Computed values

Calculations on TaCoB2 [Pnma] (r2SCAN structure, axes b < a < c) with r²SCAN yield a ballistic-limit conductance per cross-sectional area, current crossing the (001) plane of 0.268 ×10¹⁵ S/m², a ballistic-limit conductance per cross-sectional area, current crossing the (100) plane of 0.216 ×10¹⁵ S/m², a ballistic-limit conductance per cross-sectional area, current crossing the (010) plane of 0.256 ×10¹⁵ S/m², a ballistic-limit conductance per cross-sectional area, current crossing the (110) plane of 0.258 ×10¹⁵ S/m², a ballistic-limit conductance per cross-sectional area, current crossing the (101) plane of 0.250 ×10¹⁵ S/m² and a ballistic-limit conductance per cross-sectional area, current crossing the (011) plane of 0.262 ×10¹⁵ S/m².
Calculations on the aqueous cleavage of the Si-Si bond of Si(OH)F-Si on an edge of a ten-atom cage cut from silicon and capped with H, as on a (100) face (a cluster model of silicon) by F⁻ (3 further explicit waters, etchant at 1 mol/L, associative path) with ωB97M-V/SMD//B3LYP-D4 (remark: this method missed its lab check; no saddle was found, so a constrained structure stands in for it) yield a Gibbs energy change from the separated reactants to transition state 2 (Si–Si bond scission) at 25 °C of 14.7 kJ/mol.
With HSE06, we obtain for wurtzite GaN with Mg on 4.17% of the cation sites and Nb on 2.08% of the cation sites (stress-free, one quasi-random Ga45Mg2NbN48 cell) (remark: not checked against measurements) a k_t² of 1.9 %.
Calculations on CH3N(CH3)CH2CHN(CH3)CH3* + O* → CH3N(CH3)CH2CN(CH3)CH3* + OH* on Ni(111) with r2SCAN+rVV10//rev-vdW-DF2 (remark: the same calculation in rev-vdW-DF2 missed its lab check) yield an activation energy E_a (reference: reactants adsorbed separately) of 1.13 eV.
With ωB97X-D3(BJ), we obtain for the reactant complex of the gas-phase oxidative addition Rh(acac) + HCl → RhH(acac)Cl (triplet; acac: acetylacetonate) an overall charge on the first reactant's atoms by Hirshfeld (stockholder) partitioning of -0.11 e and a N_α − N_β on the first reactant fragment of 1.98.
Calculations on the gas-phase dissociative ionization e⁻ + Al(iPr)Cl2 → AlCl2 + iPr⁺ + 2 e⁻ with CCSD(T)//ωB97X-D3(BJ) (remark: not checked against measurements) yield a 0 K thermochemical limit for the reaction of 10.58 eV.
With r²SCAN, we obtain for Sn substituting for Ga at the (111) coherent twin boundary in GaSb [F-43m, cubic] (rotational twin, charge state +1) (remark: not checked against measurements) a dopant segregation energy at the site closest to the fault plane, taken from the side of the polar fault with the lower dopant energy, negative values meaning segregation is favored of -0.033 eV.
With r2SCAN with semicore states, we obtain for a Ga atom (bonded to 4 O at 1.81 to 1.89 Å) in amorphous In-Ga-Zn oxide (In:Ga:Zn = 2:2:1) (defect-free, quenched sample 4) (remark: such values missed their lab check; a learned potential made the glass) a ⁷¹Ga quadrupolar coupling constant C_Q of 20.4 MHz.
Calculations on the reaction [C4H9S]* + Mo(cht)(CO)3 → [C4H9S]Mo(cht)(CO)2* + CO (Mo(cht)(CO)3 = tricarbonyl(cycloheptatriene)molybdenum) at a full inhibitor layer of butanethiol (bound by BuSH → C4H9S* + ½ H2; 5.9 per nm²), less one molecule per cell, on bare Mo(110) (1.54 nm² cell, gas at 10 Pa) with transition-state theory on optB88-vdW//r2SCAN+rVV10 (remark: not checked against measurements; a structure isn't fully relaxed; from a constrained structure, not a true saddle; with estimated vibrations) yield a common logarithm of the forward reaction rate coefficient (per second, from the adsorbed state) at 250 °C of -37.4.
Calculations on the gas-phase reaction Hf(NMe2)3(Me-amd) → Hf(NMe2)3 + Me-amd (Me-amd: N,N'-dimethylacetamidinato) with ωB97M(2)//PBE0-D3(BJ) (remark: not checked against measurements) yield a BDE at 298 K of 481.8 kJ/mol.
With r2SCAN+rVV10, we obtain for (1,3-cyclohexadiene)(p-cymene)ruthenium adsorbed on amorphous Si3N4 surface with 4.3 NH2 nm⁻² and 4.3 NH nm⁻² (cell footprint 1.16 nm²) (remark: one patch of a glass that a learned potential made; the slab has a lower form) a shortest distance from the molecule's H to the surface's N of 2.40 angstrom, a maximum Ru-C bond strain in the molecule on adsorption of 3 % and a sum of the Bader net atomic charges over the adsorbed molecule of -0.01 e.
Calculations on WAlB MAB phase with PBEsol + Boltzmann transport (remark: the same calculation in r2SCAN missed its lab check) yield a phonon-limited electrical resistivity along a at 295 K of 11.6 μΩ cm, a ρ_b(295 K), phonon-limited of 53.7 μΩ cm, a phonon-limited electrical resistivity along c at 295 K of 19.9 μΩ cm and a direction-averaged phonon-limited resistivity at 295 K of 19.3 μΩ cm.
With r²SCAN, we obtain for Hf0.5Zr0.5O2 (polar orthorhombic, No. 29) doped with Lu and Ta on 6.25% and 6.25% of the cation sites respectively (fully relaxed, single Hf14Zr14Lu2Ta2O64 SQS) a direction-averaged clamped-strain static permittivity of 24.0, a clamped static relative permittivity along a (long axis) of 20.9, a strain-clamped static dielectric constant ε_bb of 26.4 and an ε_c at fixed strain (static, polar axis) of 24.7.
Calculations on Ag on Sn's site in free-standing monolayer SnO with rev-vdW-DF2 (remark: such values missed their lab check) yield a donor level (0/+) above E_v of -0.11 eV, a donor level (0/+) below E_c of 3.16 eV, a Fermi-level position of the +1/0 charge-state transition, with the vacuum level as zero of -5.70 eV, an acceptor level (−/0) above E_v of 0.55 eV, an acceptor level (−/0) below E_c of 2.50 eV and a Fermi-level position of the 0/-1 charge-state transition, with the vacuum level as zero of -5.04 eV.
Calculations on (CH3)2NNH2 on β-Mo2N(001) with both Mo and N atoms in the terminating layer with optB88-vdW//rev-vdW-DF2 (remark: the same calculation in rev-vdW-DF2 missed its lab check) yield an E_ads (negative if bound) of -1.90 eV and a reaction energy to form it from the gases CH4, NH3 and H2 of 1.48 eV.
With PBEsol, we obtain for hcp ruthenium(0001) / CsCl-structured RuSi(110) (layers bottom-up, 15:8 surface cells, max. strain 0.8%, close-packed directions parallel) (remark: the same calculation in r2SCAN missed its lab check; an idealized interface) an adhesion work of RuSi atop Ru of 4.42 J/m^2.
With r2SCAN with spin–orbit coupling, we obtain for La11Ni4In9 [Cmmm, orthorhombic] (after r2SCAN structural relaxation, unit cell with c < a < b) a ballistic-limit conductance per cross-sectional area, current crossing the (111) plane of 0.332 ×10¹⁵ S/m².
With rev-vdW-DF2//PBE0-D3(BJ), we obtain for the gas-phase reaction Al(C2H5)2Br → Al(C2H5)2 + Br (remark: not checked against measurements) a ΔH_rxn at 298 K of 425.9 kJ/mol.
With r2SCAN+rVV10, we obtain for intralayer Li interstitial in free-standing monolayer 2H-MoSe2 (remark: the same atoms are lower as another defect; such values missed their lab check) an acceptor level (−/0) above E_v of 1.32 eV, an acceptor level (−/0) below E_c of 0.25 eV, a Fermi-level position of the 0/-1 charge-state transition, with the vacuum level as zero of -4.26 eV, a double acceptor level (2−/−) above E_v of 2.12 eV, a double acceptor level (2−/−) below E_c of -0.55 eV and a Fermi-level position of the -1/-2 charge-state transition, with the vacuum level as zero of -3.46 eV.
With transition-state theory on r2SCAN+rVV10, we obtain for the reaction O-H* + Ru(EtCp)2 → O-Ru(EtCp)* + EtCpH (Ru(EtCp)2 = bis(ethylcyclopentadienyl)ruthenium) at a full inhibitor layer of pivalic acid (bound by tBuCOOH + OH* → C5H9O2* + H2O; 0.7 per nm²) on methylated a-SiO2 representing SiOCH, with surface densities of 2.8 nm⁻² for Si-CH3 and 1.4 nm⁻² for OH (1.45 nm² supercell, gas pressure 10 Pa) (remark: not checked against measurements; one patch of a glass that a learned potential made; the slab may have a lower form; with estimated vibrations) a log10 of net reaction events per site per second at 150 °C, disregarding competing reactions of -24.0, a log10 of net reaction events per site per second at 250 °C, disregarding competing reactions of -18.7 and a log10 of net reaction events per site per second at 350 °C, disregarding competing reactions of -15.4.
Calculations on paired Al_Zr and V_O at the 180° DW on (010) in o-ZrO2 (Pca2_1) (X_2^- mode keeps its sign across the DW, polar layers unshifted, q = +1, pair at (0, 0, 0) and (-0.25, -0.25, 0.25) in the nonpolar reference cell, O_3c site, 1 pair/54 Å² of DW) with HSE06 on r2SCAN+rVV10 geometries (remark: not checked against measurements; the wall slides freely from some places; uncorrected for its images' field, which can attract the wall) yield an energy of attraction between the defect and the domain wall (negative if they repel) of 1.039 eV.
With PBEsol on r2SCAN geometries, we obtain for In substituting for Zn at the (111) coherent twin boundary in ZnTe [F-43m, cubic] (rotational twin, charge state +1) (remark: not checked against measurements) a dopant segregation energy at the site closest to the fault plane, taken from the side of the polar fault with the lower dopant energy, negative values meaning segregation is favored of -0.015 eV.
With optB88-vdW//r2SCAN+rVV10, we obtain for HfCl4 adsorbed on a full inhibitor layer of methanesulfonic acid (bound by MeSO3H → CH3SO3* + ½ H2; 6.1 per nm²), less one molecule per cell, on bare W(110) slab (cell footprint 1.48 nm²) (remark: not checked against measurements) a non-dissociative adsorption energy (negative if bound) of -1.30 eV.
With r2SCAN with semicore states, we obtain for an O atom (bonded to 2 In and 1 Ga at 1.86 to 2.12 Å) in amorphous indium gallium zinc oxide with an atomic ratio of In:Ga:Zn = 2:3:1 (defect-free, melt-quenched sample 2) (remark: such values missed their lab check; a learned potential made the glass) a ¹⁷O C_Q of 5.20 MHz.